{"formula": "LaTaNbIr₂", "sg": "No. 119", "xc": "DFT-r2SCAN", "electron occupation of the 5d subshell per lanthanum atom": 2.2, "centre of gravity of the occupied La 5d states with respect to the Fermi energy [eV]": -2.39, "electron occupation of the 4f subshell per lanthanum atom": 0.2, "centre of gravity of the occupied La 4f states with respect to the Fermi energy [eV]": -2.07, "electron occupation of the 5d subshell per tantalum atom": 3.9, "centre of gravity of the occupied Ta 5d states with respect to the Fermi energy [eV]": -2.99}
{"formula": "CaMgPt₂Al₂", "sg": "No. 164", "xc": "DFT-r2SCAN", "electron occupation of the 5d subshell per platinum atom": 9.2, "centre of gravity of the occupied Pt 5d states with respect to the Fermi energy [eV]": -3.69, "electron occupation of the 3p subshell per aluminum atom": 2.5, "centre of gravity of the occupied Al 3p states with respect to the Fermi energy [eV]": -3.24}
{"formula": "YMg₄Pd", "sg": "No. 51", "xc": "DFT-r2SCAN", "electron occupation of the 4d subshell per yttrium atom": 2.5, "centre of gravity of the occupied Y 4d states with respect to the Fermi energy [eV]": -1.30, "electron occupation of the 4d subshell per palladium atom": 9.6, "centre of gravity of the occupied Pd 4d states with respect to the Fermi energy [eV]": -3.46}
{"formula": "ZnSc₂S₄", "sg": "No. 62", "xc": "DFT-r2SCAN", "electron occupation of the 3d subshell per zinc atom": 10, "normalized first moment of the occupied Zn 3d projected density of states about the VBM [eV]": -6.25, "electron occupation of the 3d subshell per scandium atom": 1.5, "electron occupation of the 3p subshell per sulfur atom": 4.9, "normalized first moment of the occupied S 3p projected density of states about the VBM [eV]": -2.26}
{"formula": "LaPtAu", "sg": "No. 12", "xc": "DFT-r2SCAN", "electron occupation of the 5d subshell per lanthanum atom": 2.1, "centre of gravity of the occupied La 5d states with respect to the Fermi energy [eV]": -3.02, "electron occupation of the 4f subshell per lanthanum atom": 0.2, "centre of gravity of the occupied La 4f states with respect to the Fermi energy [eV]": -2.54, "electron occupation of the 5d subshell per platinum atom": 9.0, "centre of gravity of the occupied Pt 5d states with respect to the Fermi energy [eV]": -3.10}
{"formula": "BaSr₇CoFe₇O₂₄", "sg": "No. 160", "xc": "r2SCAN+U", "electron occupation of the 5p subshell per barium atom": 5.9, "centre of gravity of the occupied Ba 5p states with respect to the Fermi energy [eV]": -10.20, "electron occupation of the 3d subshell per cobalt atom": 6.7, "centre of gravity of the occupied Co 3d states with respect to the Fermi energy [eV]": -5.28, "electron occupation of the 3d subshell per iron atom": 5.6, "centre of gravity of the occupied Fe 3d states with respect to the Fermi energy [eV]": -6.01}
{"formula": "Li₂YMnSe₄", "sg": "No. 10", "xc": "DFT-r2SCAN", "electron occupation of the 4d subshell per yttrium atom": 1.9, "electron occupation of the 3d subshell per manganese atom": 5.3, "centre of gravity of the occupied Mn 3d states with respect to the Fermi energy [eV]": -3.32, "electron occupation of the 4p subshell per selenium atom": 4.9, "centre of gravity of the occupied Se 4p states with respect to the Fermi energy [eV]": -2.39}
{"formula": "TmScIn₂Te₄", "sg": "No. 10", "xc": "r2SCAN+rVV10", "electron occupation of the 5d subshell per thulium atom": 1.9, "electron occupation of the 3d subshell per scandium atom": 1.7, "centre of gravity of the occupied Sc 3d states with respect to the Fermi energy [eV]": -3.22, "electron occupation of the 5s subshell per indium atom": 1.9, "centre of gravity of the occupied In 5s states with respect to the Fermi energy [eV]": -4.43, "electron occupation of the 5p subshell per indium atom": 1.1}
{"formula": "LaRh₂B", "sg": "No. 180", "xc": "DFT-r2SCAN", "electron occupation of the 5d subshell per lanthanum atom": 2.0, "centre of gravity of the occupied La 5d states with respect to the Fermi energy [eV]": -2.70, "electron occupation of the 4f subshell per lanthanum atom": 0.2, "centre of gravity of the occupied La 4f states with respect to the Fermi energy [eV]": -1.90, "electron occupation of the 4d subshell per rhodium atom": 8.3, "centre of gravity of the occupied Rh 4d states with respect to the Fermi energy [eV]": -2.42}
{"formula": "C₁₃H₇F₆N₅", "sg": "No. 15", "xc": "r2SCAN+rVV10", "electron occupation of the 2p subshell per fluorine atom": 5.2, "normalized first moment of the occupied F 2p projected density of states about the VBM [eV]": -5.87}
{"formula": "Eu6CrSi2S14", "sg": "P3", "xc": "DFT-r2SCAN", "electron occupation of the 3p subshell per sulfur atom": 4.6, "centre of gravity of the occupied S 3p states with respect to the Fermi energy [eV]": -2.28}
{"formula": "YCoC₂", "sg": "No. 63", "xc": "DFT-r2SCAN", "electron occupation of the 4d subshell per yttrium atom": 2.0, "centre of gravity of the occupied Y 4d states with respect to the Fermi energy [eV]": -3.60, "electron occupation of the 3d subshell per cobalt atom": 7.7, "centre of gravity of the occupied Co 3d states with respect to the Fermi energy [eV]": -2.29, "electron occupation of the 2p subshell per carbon atom": 3.3, "centre of gravity of the occupied C 2p states with respect to the Fermi energy [eV]": -5.10}
{"formula": "SmMoO₄Br", "sg": "No. 2", "xc": "DFT-r2SCAN", "electron occupation of the 5d subshell per samarium atom": 1.2, "normalized first moment of the occupied Sm 5d projected density of states about the VBM [eV]": -3.78, "electron occupation of the 4d subshell per molybdenum atom": 3.4, "normalized first moment of the occupied Mo 4d projected density of states about the VBM [eV]": -5.35, "electron occupation of the 2p subshell per oxygen atom": 4.7, "normalized first moment of the occupied O 2p projected density of states about the VBM [eV]": -3.68}
{"formula": "La₂RhPt₄Sn₃", "sg": "No. 115", "xc": "DFT-r2SCAN", "electron occupation of the 5d subshell per lanthanum atom": 2.1, "centre of gravity of the occupied La 5d states with respect to the Fermi energy [eV]": -2.93, "electron occupation of the 4f subshell per lanthanum atom": 0.2, "centre of gravity of the occupied La 4f states with respect to the Fermi energy [eV]": -2.07, "electron occupation of the 4d subshell per rhodium atom": 8.5, "centre of gravity of the occupied Rh 4d states with respect to the Fermi energy [eV]": -1.82}
{"formula": "Cs₂(N₃)Cl", "sg": "No. 127", "xc": "r2SCAN+rVV10", "electron occupation of the 5p subshell per cesium atom": 6.0, "normalized first moment of the occupied Cs 5p projected density of states about the VBM [eV]": -7.30, "electron occupation of the 2p subshell per nitrogen atom": 3.3, "normalized first moment of the occupied N 2p projected density of states about the VBM [eV]": -3.99, "electron occupation of the 3p subshell per chlorine atom": 5.8, "normalized first moment of the occupied Cl 3p projected density of states about the VBM [eV]": -1.69}
{"formula": "BiCdF₆", "sg": "No. 163", "xc": "DFT-r2SCAN", "electron occupation of the 2p subshell per fluorine atom": 5.6, "normalized first moment of the occupied F 2p projected density of states about the VBM [eV]": -3.59}
{"formula": "Ca₅Al₂Sn₅", "sg": "No. 12", "xc": "DFT-r2SCAN", "electron occupation of the 3p subshell per aluminum atom": 2.3, "centre of gravity of the occupied Al 3p states with respect to the Fermi energy [eV]": -3.55, "electron occupation of the 5s subshell per tin atom": 1.6, "centre of gravity of the occupied Sn 5s states with respect to the Fermi energy [eV]": -7.26, "electron occupation of the 5p subshell per tin atom": 3.5, "centre of gravity of the occupied Sn 5p states with respect to the Fermi energy [eV]": -2.21}
{"formula": "Na2HgSe2", "sg": "I4/mmm", "xc": "r2SCAN+rVV10", "electron occupation of the 5d subshell per mercury atom": 9.9, "normalized first moment of the occupied Hg 5d projected density of states about the VBM [eV]": -7.01, "electron occupation of the 4p subshell per selenium atom": 5.1, "normalized first moment of the occupied Se 4p projected density of states about the VBM [eV]": -1.58}
{"formula": "LaNbSn₃", "sg": "No. 194", "xc": "DFT-r2SCAN", "electron occupation of the 5d subshell per lanthanum atom": 2.1, "centre of gravity of the occupied La 5d states with respect to the Fermi energy [eV]": -2.84, "electron occupation of the 4f subshell per lanthanum atom": 0.2, "centre of gravity of the occupied La 4f states with respect to the Fermi energy [eV]": -1.31, "electron occupation of the 4d subshell per niobium atom": 4.5, "centre of gravity of the occupied Nb 4d states with respect to the Fermi energy [eV]": -2.19}
{"formula": "Ba₂FeO₄", "sg": "No. 139", "xc": "r2SCAN+U", "electron occupation of the 5p subshell per barium atom": 5.8, "centre of gravity of the occupied Ba 5p states with respect to the Fermi energy [eV]": -11.21, "electron occupation of the 3d subshell per iron atom": 5.7, "centre of gravity of the occupied Fe 3d states with respect to the Fermi energy [eV]": -6.13, "electron occupation of the 2p subshell per oxygen atom": 5.2, "centre of gravity of the occupied O 2p states with respect to the Fermi energy [eV]": -2.40}
{"formula": "C₇H₆ClNO₂", "sg": "No. 2", "xc": "r2SCAN+rVV10", "electron occupation of the 2p subshell per nitrogen atom": 3.6, "normalized first moment of the occupied N 2p projected density of states about the VBM [eV]": -3.13, "electron occupation of the 3p subshell per chlorine atom": 5.1, "normalized first moment of the occupied Cl 3p projected density of states about the VBM [eV]": -2.46}
{"formula": "YbTa₂B₆", "sg": "No. 191", "xc": "DFT-r2SCAN", "electron occupation of the 5d subshell per ytterbium atom": 2.0, "centre of gravity of the occupied Yb 5d states with respect to the Fermi energy [eV]": -4.20, "electron occupation of the 4f subshell per ytterbium atom": 13.5, "centre of gravity of the occupied Yb 4f states with respect to the Fermi energy [eV]": -0.43, "electron occupation of the 5d subshell per tantalum atom": 3.9, "centre of gravity of the occupied Ta 5d states with respect to the Fermi energy [eV]": -4.69}
{"formula": "K₂UZr₂Se₆", "sg": "No. 12", "xc": "r2SCAN+rVV10", "electron occupation of the 4p subshell per selenium atom": 4.7, "centre of gravity of the occupied Se 4p states with respect to the Fermi energy [eV]": -3.77}
{"formula": "Ag₂Au₃Al", "sg": "No. 65", "xc": "DFT-r2SCAN", "electron occupation of the 4d subshell per silver atom": 9.9, "centre of gravity of the occupied Ag 4d states with respect to the Fermi energy [eV]": -4.69, "electron occupation of the 5d subshell per gold atom": 9.7, "centre of gravity of the occupied Au 5d states with respect to the Fermi energy [eV]": -4.95, "electron occupation of the 3p subshell per aluminum atom": 2.5, "centre of gravity of the occupied Al 3p states with respect to the Fermi energy [eV]": -4.64}
{"formula": "RbAg₃HfSe₄", "sg": "No. 215", "xc": "r2SCAN+rVV10", "electron occupation of the 4p subshell per rubidium atom": 6.0, "normalized first moment of the occupied Rb 4p projected density of states about the VBM [eV]": -10.60, "electron occupation of the 4d subshell per silver atom": 9.8, "normalized first moment of the occupied Ag 4d projected density of states about the VBM [eV]": -3.31, "electron occupation of the 5d subshell per hafnium atom": 2.9, "electron occupation of the 4p subshell per selenium atom": 4.8}
{"formula": "Ag₂Mn₂GeS₆", "sg": "No. 12", "xc": "DFT-r2SCAN", "electron occupation of the 4d subshell per silver atom": 9.8, "normalized first moment of the occupied Ag 4d projected density of states about the VBM [eV]": -3.60, "electron occupation of the 3d subshell per manganese atom": 5.2, "normalized first moment of the occupied Mn 3d projected density of states about the VBM [eV]": -3.34, "electron occupation of the 4s subshell per germanium atom": 1.3, "normalized first moment of the occupied Ge 4s projected density of states about the VBM [eV]": -9.87}
{"formula": "Mo5Cr3", "sg": "Cmmm", "xc": "DFT-r2SCAN", "electron occupation of the 4d subshell per molybdenum atom": 5.2, "centre of gravity of the occupied Mo 4d states with respect to the Fermi energy [eV]": -2.97, "electron occupation of the 3d subshell per chromium atom": 5.1, "centre of gravity of the occupied Cr 3d states with respect to the Fermi energy [eV]": -2.28}
{"formula": "BaSrNiGe", "sg": "No. 160", "xc": "r2SCAN+rVV10", "electron occupation of the 4p subshell per germanium atom": 3.8, "centre of gravity of the occupied Ge 4p states with respect to the Fermi energy [eV]": -2.21}
{"formula": "LaMnGeO₅", "sg": "No. 2", "xc": "r2SCAN+U", "electron occupation of the 4s subshell per germanium atom": 0.5, "normalized first moment of the occupied Ge 4s projected density of states about the VBM [eV]": -7.81, "electron occupation of the 4p subshell per germanium atom": 0.9, "normalized first moment of the occupied Ge 4p projected density of states about the VBM [eV]": -4.88, "electron occupation of the 2p subshell per oxygen atom": 5.0, "normalized first moment of the occupied O 2p projected density of states about the VBM [eV]": -3.15}
{"formula": "KSrScSi₂O₇", "sg": "No. 14", "xc": "DFT-r2SCAN", "electron occupation of the 3p subshell per potassium atom": 6.0, "normalized first moment of the occupied K 3p projected density of states about the VBM [eV]": -11.42, "electron occupation of the 3d subshell per scandium atom": 1.2, "normalized first moment of the occupied Sc 3d projected density of states about the VBM [eV]": -2.64, "electron occupation of the 3p subshell per silicon atom": 0.9, "normalized first moment of the occupied Si 3p projected density of states about the VBM [eV]": -3.73}
{"formula": "Ca₃AgIn", "sg": "No. 63", "xc": "DFT-r2SCAN", "electron occupation of the 4d subshell per silver atom": 9.9, "centre of gravity of the occupied Ag 4d states with respect to the Fermi energy [eV]": -4.69, "electron occupation of the 5s subshell per indium atom": 1.7, "centre of gravity of the occupied In 5s states with respect to the Fermi energy [eV]": -5.28, "electron occupation of the 5p subshell per indium atom": 3.5, "centre of gravity of the occupied In 5p states with respect to the Fermi energy [eV]": -1.23}
{"formula": "MnInF₃", "sg": "No. 221", "xc": "r2SCAN+U", "electron occupation of the 2p subshell per fluorine atom": 5.7, "normalized first moment of the occupied F 2p projected density of states about the VBM [eV]": -4.05}